DFT results

PET-OMat-S+D3(BJ) (machine-learned potential) predicts that trigonal PSe [P-3m1, #164] (+1.5% [11-20] uniaxial strain) has a mean atomic volume of 19.6 Å³ per atom.

DFT-PBE predicts that Pd3Cd3Sb2 [Pm] (+3% biaxial strain in the (010) plane) has a DOS at the Fermi level of 0.424 states/eV per atom.

DFT-PBE predicts that rhombohedral LiAsSe2 [R-3m, #166] (remark: without LO-TO splitting) has a highest phonon wavenumber at q = 0 (without LO–TO splitting) of 268 1/cm.

RPBE gives a two-dimensional crystal of VNBr (using the NbNBr cell parameters) a work function of 5.09 eV.

DFT (LDA) gives monoclinic WTa3S3Se5 [Pm, #6] (remark: doubtful: it includes the strain energy of another functional's geometry) a formation energy from the elements of -0.93 eV atom⁻¹.

DFT-r2SCAN gives hexagonal ordered Ta0.5Nb0.5C [P-6, #174] (ε_biax = +0.8% in the (0001) plane) an out-of-plane strain normal to (0001) of -0.672 %.

PBE+D3(BJ) predicts that tetragonal tungsten triselenide [P4/mbm, #127] (ε_biax = -1.5% in the (001) plane) (remark: doubtful: the gap is so narrow that the bands may be crossed or inverted) has a calculated E_g (direct) of 0.337 eV.

DFT-r2SCAN predicts that tetragonal Zr2OsCu [P4/mmm, #123] (+1.6% [110] uniaxial strain) (remark: doubtful: the differences between the cells may be largely numerical noise or rounding) has a DOS near E_F (about ±0.2 eV) of 0.750 states/eV per atom and an average Fermi velocity of 3.396 10⁵ m/s.